{"formula": "L21 InPd2Hf", "xc": "HISS", "cell volume per atom [Å3/atom]": 17.5}
{"formula": "chalcopyrite GaCuTe2", "case": "uniaxial [110] strain of +1.5%", "xc": "DFT-r2SCAN", "elastic strain energy [meV/atom]": 1.407, "uniaxial tensile stress (negative in compression) [GPa]": 1.095}
{"formula": "Ni5GeAs", "sg": "P4/mmm", "xc": "LAK", "N(E) within ~0.2 eV of EF [states/eV per atom]": 0.615}
{"formula": "Ti6AlSb2 (titanium aluminum antimonide)", "sg": "P-62m", "xc": "DFT-PBEsol", "bulk modulus B0 [GPa]": 120}
{"formula": "Sn4Pb2Se5Te", "sg": "P3m1", "xc": "DFT-r2SCAN", "orientationally averaged effective hole mass (harmonic average) [m_0]": 0.151}
{"formula": "Ge2Si3", "sg": "Imma", "xc": "PET-OMAD-S (machine-learned potential)", "bulk modulus B0 [GPa]": 79}
{"formula": "orthorhombic GaLaO3", "case": "+4.5% shear deformation between [001] and [010]", "xc": "DFT-PBEsol", "elastic strain energy [meV/atom]": 6.992, "shearing stress (τ) [GPa]": 4.227}
{"formula": "Ta5W", "sg": "P-1", "xc": "EAM (force field)", "highest Gamma-point phonon wavenumber of the calculated cell [cm⁻¹]": 177.3}
{"formula": "Cd2Zn2SeTe3", "sg": "C2", "case": "at the lattice parameters of Zn2Cd2STe3", "xc": "DFT-HSE06", "remark": "without LO-TO splitting", "highest Γ-point phonon frequency [cm⁻¹]": 208}
{"formula": "Ca3SbBr3", "sg": "Pm-3m", "xc": "PET-MAD-S 1.6 (machine-learned potential)", "aggregate compressional wave velocity VP [km s⁻¹]": 4.144, "transverse sound velocity vt of the polycrystalline aggregate [km s⁻¹]": 2.500, "Debye temperature from elastic constants [K]": 258.1}
{"formula": "BaAuInGe2 (barium gold indium germanide)", "sg": "I4mm", "xc": "WC", "N(E) within ~0.2 eV of EF [states/eV per atom]": 0.377}
{"formula": "CaCdMgSi2 (calcium cadmium magnesium silicide)", "sg": "I-4m2", "xc": "DFT-PBEsol", "elastic stiffness constant C33 [GPa]": 104.7, "elastic stiffness constant C44 [GPa]": 5.30, "Poisson's ratio (Voigt–Reuss–Hill average)": 0.390}
{"formula": "ordered AlAs0.75Sb0.25", "sg": "Pmm2", "case": "+0.5% isotropic strain within the (001) plane", "xc": "PET-OMAD-S (machine-learned potential)", "cell volume per atom [Å3/atom]": 24.4}
{"formula": "MgAgAlTe3 (magnesium silver aluminum telluride)", "sg": "Cm", "xc": "DFT-HSE06", "min. optical phonon freq. at Γ (imag. as negative) [cm⁻¹]": 36.36}
{"formula": "Co2AlGe2", "sg": "P-3m1", "xc": "DFT (LDA)", "formation energy [eV/atom]": -0.41}
{"formula": "2H-SnS2", "case": "+1.6% isotropic strain within the (10-10) plane", "xc": "DFT (LDA)", "computed band gap [eV]": 1.01, "measured": "SnS2 (P-3m1): band gap = 2.1 eV (n-type)"}
{"formula": "La-Ni-Sn compound LaNi4Sn", "sg": "Cmmm", "xc": "HSE12", "computed band gap [eV]": 0.00}
{"formula": "BaTaNbF6 (barium tantalum niobium fluoride)", "sg": "P312", "xc": "DFT-HSE06", "highest Gamma-point phonon wavenumber of the calculated cell [cm⁻¹]": 510.3, "mixing energy relative to BaTa2F6 and BaNb2F6 in the P-31m structure [meV/atom]": -4.785}
{"formula": "PbCO2Cl", "sg": "C2/m", "case": "-2% isotropic strain within the (010) plane", "xc": "DFT-r2SCAN", "elastic strain energy [meV/atom]": 3.938, "average in-plane stress (σxx + σyy)/2 (tensile > 0) [GPa]": -2.022}
{"formula": "ZnGeAs2", "sg": "R3m", "xc": "DFT (LDA)", "remark": "doubtful: it includes the strain energy of another functional's geometry", "formation energy [eV/atom]": -0.07, "measured": "ZnGeAs2 (I-42d): formation enthalpy = -73.2 kJ/mol, or -0.19 eV/atom"}
{"formula": "Ga3Ir3TiHf2Mg3", "sg": "Imm2", "xc": "DFT-r2SCAN", "lattice constant a [Å]": 4.464, "lattice constant b [Å]": 13.38, "unit-cell parameter c [Å]": 6.334, "crystallographic density Dx [g/cc]": 11.09, "mean nearest-neighbour distance [Å]": 2.687, "shortest center-to-vertex distance in the Mg coordination polyhedron [Å]": 2.637}
{"formula": "WVS3Se", "sg": "P3m1", "xc": "HSE06+D3(BJ)", "elastic stiffness constant C13 [GPa]": 22.02, "elastic stiffness constant C33 [GPa]": 78.12, "elastic stiffness constant C44 [GPa]": 25.57, "largest on-site spin moment [μB]": 1.054, "Poisson's ratio (Voigt–Reuss–Hill average)": 0.205}
{"formula": "NaRbS (sodium rubidium sulfide)", "sg": "P42/mmc", "xc": "r2SCAN+rVV10", "orientationally averaged effective hole mass (harmonic average) [m_0]": 2.435}
{"formula": "LiYS2", "sg": "P-3m1", "xc": "SevenNet-0 (machine-learned potential)", "min. optical phonon freq. at Γ (imag. as negative) [cm⁻¹]": -86.42}
{"formula": "Hf3VN", "sg": "Pm-3m", "xc": "rSCAN", "cell volume per atom [Å3/atom]": 16.8}
{"formula": "Ca-Ga-Al compound CaGa3Al", "sg": "I4mm", "case": "external pressure of 2 GPa", "xc": "DFT-HSE06", "computed band gap [eV]": 0.00}
{"formula": "La-Pt-Zn compound LaPt4Zn", "sg": "P-6m2", "xc": "DFT-PBEsol", "product of resistivity and electron mean free path in the ab plane [10⁻¹⁶ Ω m²]": 16.20, "c-axis resistivity–mean free path product [10⁻¹⁶ Ω m²]": 9.654, "Poisson's ratio (Voigt–Reuss–Hill average)": 0.351, "aggregate compressional wave velocity VP [km s⁻¹]": 4.144, "transverse sound velocity vt of the polycrystalline aggregate [km s⁻¹]": 1.987, "Debye temperature from elastic constants [K]": 253.4}
{"formula": "Mg-Y-Fe compound Mg2YFe2", "sg": "I4/mmm", "xc": "SevenNet-0 (machine-learned potential)", "polycrystalline shear modulus in the Voigt-Reuss-Hill approximation [GPa]": 7.06, "E_VRH [GPa]": 20.21, "elastic stiffness constant C11 [GPa]": 59.10, "elastic stiffness constant C12 [GPa]": 50.72, "elastic stiffness constant C13 [GPa]": 46.23, "elastic stiffness constant C33 [GPa]": 49.58}
{"formula": "Ir3Ni", "sg": "R-3m", "xc": "PBEsol+DMFT", "computed band gap [eV]": 0.00}
{"formula": "Na3MnH6 (sodium manganese hydride)", "sg": "R-3", "xc": "DFT-r2SCAN", "cell volume per atom [Å3/atom]": 10.6}
{"formula": "MgB2GeO6", "sg": "R-3", "xc": "DFT-r2SCAN", "elastic stiffness constant C13 [GPa]": 75.11, "elastic stiffness constant C33 [GPa]": 242.8, "elastic stiffness constant C44 [GPa]": 78.98, "Poisson's ratio (Voigt–Reuss–Hill average)": 0.237, "aggregate compressional wave velocity VP [km s⁻¹]": 8.816, "transverse sound velocity vt of the polycrystalline aggregate [km s⁻¹]": 5.178}
{"formula": "VSeTe", "sg": "C2/m", "xc": "PET-OMat-S (machine-learned potential)", "remark": "doubtful: it relaxed to a cell whose proportions differ from the given one's by over 8%", "polycrystalline shear modulus in the Voigt-Reuss-Hill approximation [GPa]": 8.03, "E_VRH [GPa]": 19.11, "Poisson's ratio (Voigt–Reuss–Hill average)": 0.190, "aggregate compressional wave velocity VP [km s⁻¹]": 1.982, "transverse sound velocity vt of the polycrystalline aggregate [km s⁻¹]": 1.226, "Debye temperature from elastic constants [K]": 134.7}